Calculated properties

Crystal  Space group  System  Functional  Remark  Result
BaPbTa15O32  R3  -  MACE-MPA-0 (machine-learned potential)  -  volume 13 Å³/atom
rhombohedral lanthanum molybdenum oxide La6MoO12  R-3, no. 148  substitutional sulfur on the oxygen site (SO) (next to 1 Mo), x_S = 8.33%  PBEsol  -  calculated widest gap near the Fermi level 1.890 eV; calculated gap between filled and empty levels 1.890 eV
trigonal ordered VW0.5Mo0.5Te4  P3m1, no. 156  neutral vanadium monovacancy (v_V) (site 1 of 2), cell size N_atoms = 48  r2SCAN  doubtful: the moment doesn't fit the electron count, so bands are partly filled on this k-mesh  calculated gap between filled and empty levels 0.000 eV
rhombohedral barium copper silicide BaCu2Si  R-3m, no. 166  neutral copper monovacancy (VCu), cell size N_atoms = 32  r2SCAN+SOC  -  density of states within about 0.4 eV of the Fermi level 0.407 states/eV per atom
inverse Heusler Fe2CoGe  -  substitutional aluminum on the germanium site (AlGe), 1 out of 8  r2SCAN  -  density of states within about 0.4 eV of the Fermi level 0.647 states/eV per atom; spin polarisation near the Fermi level -37.38 %; net spin moment of the cell 47.03 μB; largest spin moment on one atom 2.863 μB
tetragonal intermetallic HfPd5Cu2  I4/mmm, no. 139  (1 0 0) face, 8.0-Å-thick slab  HSE06  -  calculated band gap 0.0 eV
InGaSe2  C2/m  sheet, 1 layer  SCAN+rVV10  -  electron affinity 4.1 eV
monoclinic Ca4PBr5  C2/m, no. 12  -  r2SCAN+SOC  doubtful: it includes the strain energy of another functional's geometry  formation energy -2.2 eV/atom
rhombohedral magnesium titanium aluminum sulfide Mg2Ti3AlS8  R-3m, no. 166  substitutional silver on the magnesium site (AgMg), 1 out of 4  MS1  doubtful: it includes the strain energy of another functional's geometry  substitution energy 1.8 eV
Ag2PO4  I4/mmm  -  BLYP  -  density of states within about 0.4 eV of the Fermi level 0.400 states/eV per atom
trigonal intermetallic TaMo5  P-3m1, no. 164  (11-20) face, 4.5-Å-thick slab  r2SCAN  -  density of states within about 0.2 eV of the Fermi level 1.139 states/eV per atom
orthorhombic In3B2PAs4  Imm2, no. 44  (1 0 0) face, 3.8-Å-thick slab  PBEsol  -  surface energy 0.4 J/m2